First-principles data

amorphous Ga-Zn oxide (Ga:Zn = 2:1), H atom (of a hydroxyl; nearest O at 0.975 and 2.20 Å; its O has Ga at 2.03 Å (which has 5 O), Ga at 2.04 Å (5 O), Zn at 2.11 Å (4 O)) at an O vacancy holding two H (charge +2; as one H on metal and a hydroxyl; the missing O was bonded to 2 Ga and 1 Zn; nearest metals Zn at 1.7 Å, Ga at 1.8 Å, Ga at 3.1 Å, Ga at 3.3 Å and Ga at 3.3 Å) by HSE06 on r2SCAN geometries (remark: such values missed their lab check, which had only other elements; a learned potential made the glass; includes a lasting rearrangement of the glass) -> ²H quadrupole coupling constant C_Q 0.270 MHz, quadrupolar asymmetry parameter η_Q 0.03
amorphous In-Ga-Zn oxide (In:Ga:Zn = 3:1:1), H atom (of a hydroxyl; nearest O at 1.003 and 1.63 Å; its O has In at 2.20 Å (which has 5 O), In at 2.22 Å (5 O), In at 2.40 Å (6 O)) at interstitial H (charge +1; as a hydroxyl; nearest metals In at 2.6 Å, Ga at 2.7 Å, In at 2.7 Å, In at 2.8 Å and In at 2.8 Å) by HSE06 on r2SCAN geometries (remark: such values missed their lab check, which had only other elements; a learned potential made the glass) -> ²H quadrupole coupling constant C_Q 0.184 MHz, quadrupolar asymmetry parameter η_Q 0.09
gallium zinc oxide (amorphous, 1 Ga per 1 Zn), H atom (of a hydroxyl; nearest O at 0.978 and 2.10 Å; its O has Zn at 2.05 Å (which has 4 O), Ga at 2.08 Å (5 O), Zn at 2.15 Å (4 O)) at interstitial H (charge +1; as a hydroxyl; nearest metals Zn at 2.4 Å, Ga at 2.4 Å, Zn at 2.4 Å, Ga at 2.6 Å and Zn at 3.0 Å) by HSE06 on r2SCAN geometries (remark: such values missed their lab check, which had only other elements; a learned potential made the glass) -> ²H quadrupole coupling constant C_Q 0.260 MHz, quadrupolar asymmetry parameter η_Q 0.03
indium gallium oxide (amorphous, 2 In per 1 Ga), H atom (neighbours In at 1.75 Å (which has 6 O); nearest O at 2.49 and 2.55 Å) at interstitial H (charge -1; as H on metal; nearest metals In at 1.7 Å, Ga at 2.6 Å, In at 2.8 Å, In at 3.0 Å and In at 3.4 Å) by HSE06 on r2SCAN geometries (remark: such values missed their lab check, which had only other elements; a learned potential made the glass; usually not the lowest form at this charge; includes a lasting rearrangement of the glass) -> ²H quadrupole coupling constant C_Q 0.060 MHz, quadrupolar asymmetry parameter η_Q 0.06